Simulation summary

r2SCAN meta-GGA run on ScRuRhSi2 (I-4m2) finished: reflectance at 450 nm = 42 %, reflectance at 550 nm = 50 %, reflectance at 633 nm = 53 %, reflectance at 650 nm = 51 %
r2SCAN+rVV10 run on magnesium telluride (MgTe) (Pm3̄n) finished: conduction-band density-of-states effective mass = 0.27 m₀, N_C (300 K) = 3.5e+18 cm⁻³, spacing of the two lowest CBs = 0.48 eV, hole eff. mass = 0.53 m₀, m*_DOS,h = 5.5 m₀, VB effective density of states at 300 K = 3.2e+20 cm⁻³